Calculated properties

(100)-oriented Zn₂BiSb₃ surface (P2₁/c) by DFT-r2SCAN => ionization potential 4.36 eV
Os₃O₈ (Cmmm) by r2SCAN+rVV10 => bulk modulus 253 GPa
CaF2 (Pnma) by DFT-r2SCAN => static dielectric constant 10.6 [lab value: CaF2 (fluorite, Fm-3m): static permittivity 6.79 (at radio frequencies)]
HfCu (P4/nmm) by r2SCAN+D4 => magnetic moment 0.00 μB/atom
Ga₂Al₂Hf₃Sn₂O₁₆ (C2/m) by DFT-r2SCAN => density 6.88 g/cm³, energy above competing phases 58 meV/atom, cohesive energy 6.20 eV/atom
TlCu3In6SiTe13 (P1) by Boltzmann equation in r2SCAN+rVV10 => share of the lattice thermal conductivity that is tunnelling between modes at 300 K by the Boltzmann equation in r2SCAN 12.00 %, ratio of the best direction's lattice thermal conductivity to the worst's at 300 K by the Boltzmann equation in r2SCAN 1.24, lattice thermal conductivity in its worst direction at 300 K by the Boltzmann equation in r2SCAN 0.69 W/(m K), mean width of the phonons, as a share of their frequency, at 300 K by the Boltzmann equation in r2SCAN 2.00 %, mean lattice thermal conductivity in r2SCAN with dispersion forces at 300 K 0.77 W/(m K)
USi3 (Pm-3m) by DFT-r2SCAN => bulk modulus 122 GPa
Y₆Ga₂O (P2₁/c) by DFT-r2SCAN => volume 24.9 Å³/atom
NiSi3P4 (Pmn21) by DFT-r2SCAN => magnetic moment 0.00 μB/atom
LaCrTeO6 (P-31c) by r2SCAN+U => bulk modulus 147 GPa
CuAlS₂ (P4₁2₁2) by DFT-HSE06 => magnetic moment 0.00 μB/atom
Hf4CN3 (Pm-3m) by G₀W₀@r2SCAN => lifetime of electrons at 2 eV by G0W0 7.9 fs, inelastic mean free path of electrons at 2 eV by G0W0 6.6 nm, inelastic mean free path of electrons at 5 eV by G0W0 1.2 nm, lifetime of holes at 2 eV by G0W0 10.2 fs, inelastic mean free path of holes at 2 eV by G0W0 6.9 nm
BaRe3N6 (P-62m) by DFT-r2SCAN => volume 14.1 Å³/atom
Be₃AlAsTe₃ (Pmn2₁) by HSEsol => calculated least direct gap 2.52 eV, calculated band gap with spin-orbit coupling 2.15 eV, density 4.81 g/cm³, energy above competing phases 55 meV/atom
Ti₄ZnB₆ (Cmmm) by isotropic Eliashberg theory in r2SCAN => superconducting temperature by isotropic Eliashberg theory in r2SCAN 0.0 K
NaLiBaMgP₂ (Pmc2₁) by at 0 K, r2SCAN => largest clamped Pockels coefficient r 3.08 pm/V, clamped n³r in the best direction 58.6 pm/V, largest clamped n³r over the permittivity along the field 3.65 pm/V
Rh3B2 (R-3c), spin-orbit: if heavy by phonons alone in r2SCAN, at 300 K => phonon-limited resistivity at 300 K in r2SCAN, with any correction for spin-orbit coupling 14.99 μΩ cm, mean free path of electrons at 300 K in r2SCAN, with any correction for spin-orbit coupling 9.0 nm
LiFe2F7 (P21/c) by r2SCAN+U => density 3.66 g/cm³, energy above competing phases 5 meV/atom
Mo5Ru3Al2 (P4/mmm) by DFT-r2SCAN => shear modulus 122 GPa, Young's modulus 314 GPa
Cu11CoIn4S16 (P-4m2) by r2SCAN+rVV10 => formation energy -0.48 eV/atom
HgTe2 (P3221) by DFT-HSE06 => calculated band gap 1.39 eV
Ca₃Sb₂ (P2₁3) by r2SCAN+rVV10 => volume 38.2 Å³/atom
ThFeCoSi2 (I-4m2) by phonons alone in r2SCAN, at 300 K => mean free path of electrons at 300 K in r2SCAN 11.9 nm
MnCr₂O₆ (P4₂/mnm) by DFT-r2SCAN => magnetic moment 0.78 μB/atom
Ag₂NbSbO₆ (R3̄) by DFT-r2SCAN => density 7.29 g/cm³, energy above competing phases 37 meV/atom, cohesive energy 4.74 eV/atom
LuCu₆Ta₇O₂₂ (C2) by r2SCAN+U => calculated least direct gap 2.16 eV
(011)-oriented KNaPtTe surface (Pmmn) by DFT-r2SCAN => surface energy 0.38 J/m2
Ti₂NbTe₆ (P3̄1m) by r2SCAN+D4 => exfoliation energy 19.0 meV/Å²
Be15FeO16 (Cm) by r2SCAN+U => bulk modulus 214 GPa
(103)-oriented ordered Tc₃Ge₀.₅Si₀.₅ surface (P4/mmm) by DFT-PBEsol => work function 4.80 eV
Sr2ZrTi(BO3)4 (P-1) by DFT-r2SCAN => shear modulus 50 GPa, Young's modulus 132 GPa
Zn2SnSiAs4 (I-4) by DFT-HSE06 => calculated least direct gap 1.35 eV, calculated band gap with spin-orbit coupling 1.23 eV, density 5.09 g/cm³, energy above competing phases 7 meV/atom